Compound, Theory, Remark, Result
film of tetragonal MgF2(101) on monoclinic ZrO2(110), r2SCAN+rVV10, -, ideal work of separation (W_sep) 1.23 J m⁻²; closest atomic contact across the interface 1.95 angstrom; interface dipole potential 0.73 eV
film of cubic TaIr3(100) on anti-ThCr2Si2-type Gd2BiO2(001), r2SCAN+rVV10, -, ideal work of separation (W_sep) 4.10 J m⁻²; closest atomic contact across the interface 2.76 angstrom; contact potential difference (CPD) -0.29 eV
film of tetragonal AlInAs2(001) [zincblende (100)] on orthorhombic BaZnOS(010), r2SCAN+rVV10, -, ideal work of separation (W_sep) 0.51 J m⁻²; closest atomic contact across the interface 2.65 angstrom; interface dipole potential 0.57 eV
film of rhombohedral Bi2Te3(0001) on orthorhombic RuSb2(010), r2SCAN+rVV10, -, ideal work of separation (W_sep) 0.30 J m⁻²; closest atomic contact across the interface 3.10 angstrom; interface dipole potential -0.23 eV
P-3m1 SiTe2(10-10) on P63mc InN(10-10), r2SCAN+rVV10, this method failed a lab check: work of separation, ideal work of separation (W_sep) 1.36 J m⁻²
RuAl(110) on Sn-ended CaSnO3(010) (orthorhombic perovskite structure), r2SCAN+rVV10, the interface didn't stay intact; this method failed its lab check, separation work 2.27 J m⁻²; work of adhesion (limited to the metal's work of cohesion) 2.27 J m⁻²; Young contact angle θY 99 degrees
film of cubic NbRuSb(110) on tetragonal CdZnTe2(100) [zincblende (110)], r2SCAN+rVV10, -, ideal work of separation (W_sep) 1.83 J m⁻²; closest atomic contact across the interface 2.64 angstrom; interface dipole potential 0.03 eV
P63/mmc Cd(10-10) on Ccce AuSn4(001), r2SCAN+rVV10, -, ideal work of separation (W_sep) 1.16 J m⁻²; closest atomic contact across the interface 2.83 angstrom; contact potential difference (CPD) -0.19 eV